DFT results

Compound & System & Method & Remark & Average defect-induced change in the initial-state O 1s binding energy of the same atoms [eV] \\
\hline
low-density amorphous InGaZnO4 (5.53 g/cm³) & 11 O atoms (those within 4 Å of the defect) at an O vacancy (charge +2; the missing O was bonded to 2 In, 1 Ga and 1 Zn; nearest metals Ga at 2.2 Å, In at 2.3 Å, In at 2.6 Å, Zn at 3.7 Å and Zn at 3.7 Å) & r2SCAN meta-GGA & not checked against measurements; a learned potential made the glass; includes a lasting rearrangement of the glass; without the cell's charged background, about 0.2 eV higher per unit of positive charge & 0.15 \\